DFT results

1. oxygen vacancy near the interface between Al₂O₃ and Ga-terminated GaAs(001), 0.1 Å into the amorphous Al2O3 from interface 2, the lower cation-terminated (001) face of GaAs against Al2O3, at a site bonded to 1 Al + 2 Ga: hybrid DFT (HSE06) (remark: one site in one model; a lower structure may be missing; this method missed its lab check) trap energy ET − EV for the +2/0 transition, with respect to the GaAs valence band 0.24 eV, depth of the (+2/0) level below the GaAs conduction band minimum 1.01 eV, (+2/0) charge transition level above the a-Al₂O₃ VBM 3.01 eV, E_CBM(a-Al₂O₃) − ε(+2/0) 2.43 eV